First-principles data

Formula & System & Theory & Remark & Binding energy (positive if bound) relative to interstitial H 5.0 Å into the Al0.25Ga0.75N (Fermi level at mid-gap of GaN) [eV] & Binding energy (positive if bound) relative to interstitial H 5.0 Å into the Al0.25Ga0.75N (Fermi level at the CBM of GaN) [eV] \\
\hline
H-decorated V_Ga near the interface of Al₀.₂₅Ga₀.₇₅N grown pseudomorphically on GaN(0001) & 4.2 Å into the Al0.25Ga0.75N from interface 1, the Ga face, (0001), of GaN against Al0.25Ga0.75N & r²SCAN & one site in one model; not checked against measurements & 3.60 & 3.93 \\